Simulation summary

crystal & space group & system & method & remark & result \\
\hline
Fe$_{2}$CoNi & P4mm, tetragonal & uniaxial strain ∥ [100]: +1.5%, transverse dimensions constant & DFT-PBEsol & doubtful & energy relative to the unstrained cell 1.845 meV/atom \\
In$_{2}$AlGaO$_{6}$ & Cm, monoclinic & (100) in-plane biaxial strain of -3% & DFT-PBEsol & - & energy relative to the unstrained cell 17.83 meV/atom; mean in-plane stress, positive in tension -7.725 GPa \\
Cr$_{3}$P & I-4, tetragonal & (001) plane strained biaxially by +1.5%, remaining dimensions unchanged & MACE-MPA-0 (machine-learned potential) & doubtful & energy relative to the unstrained cell 6.707 meV/atom; mean in-plane stress, positive in tension 6.050 GPa \\
CuInW$_{2}$O$_{8}$ & C2/c, monoclinic & (001) in-plane biaxial strain of +0.5% & PET-OMAD-S (machine-learned potential) & - & energy relative to the unstrained cell 0.247 meV/atom; mean in-plane stress, positive in tension 0.718 GPa \\
Ga$_{6}$TeS$_{2}$Se$_{3}$ & P321, trigonal & (0001) in-plane biaxial strain of -1.2% & PBE+D3(BJ) & - & energy relative to the unstrained cell 2.747 meV/atom; mean in-plane stress, positive in tension -1.413 GPa \\
lead bromide & Cmce, orthorhombic & (001) in-plane biaxial strain of +2% & r2SCAN+rVV10 & - & energy relative to the unstrained cell 2.410 meV/atom; mean in-plane stress, positive in tension 0.551 GPa \\
Na4SiO4 & P-1 & -3% uniaxial strain along [010], other dimensions held & PET-OMat-S (machine-learned potential) & - & energy relative to the unstrained cell 4.211 meV/atom; uniaxial stress, positive in tension -3.476 GPa \\
tetragonal dimolybdenum boride & - & (001) in-plane biaxial strain of -1% & MACE-MPA-0 (machine-learned potential) & - & energy relative to the unstrained cell 3.907 meV/atom; mean in-plane stress, positive in tension -5.267 GPa \\